Computed values

[r2SCAN ΔSCF on r2SCAN+rVV10 geometries] bare RuAl(110) surface, N atom (bonded to 2 C and Al) of intact adsorbed Al(NMe2)3, adsorbed at a surface density of 1.00 × 10¹⁴ per cm² (remark: its lab check passed, but had no case like this): N 1s core-level binding energy relative to E_F (calibrated against one experimental peak) = 398.02 eV
[RPBE ΔSCF on r2SCAN+rVV10 geometries] CoSi₂(111) (bare, Si-Co-Si termination), N atom (bonded to 2 C and Hf) of intact adsorbed Hf(NMe2)4, adsorbed at a surface density of 0.91 × 10¹⁴ per cm² (remark: its lab check passed, but had no case like this; the hole is probably overscreened in this small cell): N 1s core-level binding energy relative to E_F (calibrated against one experimental peak) = 398.19 eV
[HSE06 ΔSCF on r2SCAN+rVV10 geometries] clean m-HfO₂(-111), N atom (in C6H16NSi; bonded to 2 C and Si) of reacted SiH3(NiPr2) (split into C6H16NSi (on O) and H (on Hf)), adsorbed at a surface density of 0.76 × 10¹⁴ per cm² (remark: its lab check passed, but had no case like this; other products may be lower): N 1s core ionization energy (relative to the vacuum level of the surface with no adsorbate, calibrated using one experimental peak) = 403.65 eV
[PBEsol ΔSCF on r2SCAN+rVV10 geometries] gaseous trimethyl(pyrrolidino)silane (SiMe3(NC4H8)), N atom (bonded to 2 C and Si), isolated molecule: N 1s XPS binding energy on the vacuum scale with single-line experimental calibration = 403.50 eV, N 1s CLS relative to N coordinated to 3 H in an isolated NH₃ molecule = -2.02 eV
[PBEsol ΔSCF on r2SCAN+rVV10 geometries] (0001) face of beta-Si₃N₄ bearing 6.0 NH₂ and 6.0 NH species per square nanometre, N atom (in C2H9N2Si; bonded to 2 H and Si) of the adsorbed product of the step N-SiH(NMe2)2* + NH3 → N-SiH(NH2)(NMe2)* + HNMe2 (earlier: SiH(NMe2)3 binds at N-H and loses NMe2 as HNMe2), adsorbed at a surface density of 0.67 × 10¹⁴ per cm² (remark: its lab check passed, but had no case like this; the product may have lower forms): N 1s core ionization energy (relative to the vacuum level of the surface with no adsorbate, calibrated using one experimental peak) = 402.74 eV, N 1s chemical shift referenced to the substrate's own N 1s line = 2.19 eV
[r2SCAN ΔSCF on r2SCAN+rVV10 geometries] TaN(100) (cubic, clean, distorted), N atom (bonded to 2 Ta of the surface) of reacted NF3 (split into N (on Ta) and 3 × F (on Ta)), adsorbed at a surface density of 0.65 × 10¹⁴ per cm² (remark: its lab check passed, but had no case like this; the thin slab distorts; the surface is metastable, as it has a lower form; the slab is probably too thin, so it may be 0.4 eV off; other products may be lower): N 1s core-level binding energy relative to E_F (calibrated against one experimental peak) = 396.44 eV, N 1s chemical shift referenced to the substrate's own N 1s line = -1.98 eV, initial-state contribution to the N 1s core-level shift relative to the substrate peak = -2.14 eV, ΔBE_final(N 1s) vs. substrate peak = 0.16 eV
[HSE06 ΔSCF on r2SCAN+rVV10 geometries] hydroxylated α-Al₂O₃(0001) (15.3 bridging OH/nm²), N atom (in C10H24MoN3; bonded to C and Mo; accepting an H bond from O; one of 2 alike) of the adsorbed product of the step O-H* + Mo(NtBu)2(NMe2)2 → O-Mo(NtBu)2(NMe2)* + HNMe2, adsorbed at a surface density of 0.73 × 10¹⁴ per cm² (remark: its lab check passed, but had no case like this; the product may have lower forms): N 1s core ionization energy (relative to the vacuum level of the surface with no adsorbate, calibrated using one experimental peak) = 401.69 eV
[r2SCAN ΔSCF on r2SCAN+rVV10 geometries] clean Ru(0001) surface, N atom (bonded to 2 C and Si, and to Ru of the surface) of intact adsorbed SiMe3(NMe2), adsorbed at a surface density of 0.99 × 10¹⁴ per cm² (remark: its lab check passed, but had no case like this): N 1s core-level binding energy relative to E_F (calibrated against one experimental peak) = 399.37 eV
[r2SCAN ΔSCF on r2SCAN+rVV10 geometries] gaseous N,N'-diisopropylformamidine (HiPr-fmd), N atom (bonded to 2 C), molecule in vacuo: N 1s XPS binding energy on the vacuum scale with single-line experimental calibration = 403.06 eV, N 1s CLS relative to N coordinated to 3 H in an isolated NH₃ molecule = -2.46 eV, initial-state component of the N 1s binding energy shift with respect to N coordinated by 3 H atoms in gaseous NH₃ = -0.53 eV, N 1s final-state shift (screening part only) vs. N bonded to 3 H in NH₃(g) = -1.93 eV
[PBEsol ΔSCF on r2SCAN+rVV10 geometries] (111) surface of TiN with a full NH overlayer where the next nitrogen layer would lie, N atom (in C6H18HfN3; bonded to 2 C and Hf; accepting an H bond from N; one of 3 alike) of the adsorbed product of the step N-H* + Hf(NMe2)4 → N-Hf(NMe2)3* + HNMe2, adsorbed at a surface density of 1.08 × 10¹⁴ per cm² (remark: its lab check passed, but had no case like this; an idealized termination; the product may have lower forms; the hole is probably overscreened in this small cell): N 1s core-level binding energy relative to E_F (calibrated against one experimental peak) = 398.10 eV, N 1s chemical shift referenced to the substrate's own N 1s line = 0.66 eV
[PBEsol ΔSCF on r2SCAN+rVV10 geometries] OH-terminated α-quartz SiO₂(0001) with 9.7 OH nm⁻² as geminal silanols, N atom (in C12H33N4Zr; bonded to 2 C and Zr; one of 3 alike) of reacted Zr(NEtMe)4 (turned into C12H33N4Zr (with H from the slab, on O)), adsorbed at a surface density of 0.70 × 10¹⁴ per cm² (remark: its lab check passed, but had no case like this; other products may be lower): N 1s core ionization energy (relative to the vacuum level of the surface with no adsorbate, calibrated using one experimental peak) = 402.77 eV
[RPBE ΔSCF on r2SCAN+rVV10 geometries] clean Cu(111) surface, N atom (bonded to 2 N, and to Cu of the surface) of intact adsorbed benzotriazole, adsorbed at a surface density of 1.14 × 10¹⁴ per cm² (remark: its lab check passed, but had no case like this): N 1s core-level binding energy relative to E_F (calibrated against one experimental peak) = 399.97 eV
[HSE06 ΔSCF on r2SCAN+rVV10 geometries] bare AlN(10-10), surface N atom (bonded to H and 3 Al; 0.1 Å above the adsorbate-free surface's top heavy atom) beside reacted acetylacetone (enol) (split into C5H7O2 (on Al and N) and H (on N)), coverage 1.08 per nm² (remark: its lab check passed, but had no case like this; other products may be lower): N 1s core ionization energy (relative to the vacuum level of the surface with no adsorbate, calibrated using one experimental peak) = 402.32 eV, N 1s chemical shift referenced to the substrate's own N 1s line = 1.20 eV
[r2SCAN ΔSCF on r2SCAN+rVV10 geometries] InGaZnO₄ (amorphous, bare surface), N atom (bonded to 3 C and In) of intact adsorbed (3-dimethylaminopropyl)dimethylindium, adsorbed at a surface density of 0.86 × 10¹⁴ per cm² (remark: its lab check passed, but had no case like this; one small patch, and a learned potential made the glass; partly dissociated, with a bond stretched by over 18%; at best metastable, as a reacted form is lower): N 1s core ionization energy (relative to the vacuum level of the surface with no adsorbate, calibrated using one experimental peak) = 406.64 eV
[HSE06 ΔSCF] Si₃N₄-covered GaN(1-100), mean line of the regular N atoms inside the GaN in a stack (remark: one small model of the interface): N 1s BE referenced to the GaN VBM (calibrated to a single experimental peak) = 395.26 eV
[r2SCAN ΔSCF on r2SCAN+rVV10 geometries] Si(100)-(2×1) with two Cl atoms per dimer, one at each end, N atom (bonded to 3 C; one of 2 alike) of intact adsorbed 1,3-dimethylimidazol-2-ylidene, adsorbed at a surface density of 0.85 × 10¹⁴ per cm² (remark: a bond of the surface opens; less sure, as electrons probably drifted into a level that the hole pulls down): N 1s core ionization energy (relative to the vacuum level of the surface with no adsorbate, calibrated using one experimental peak) = 406.81 eV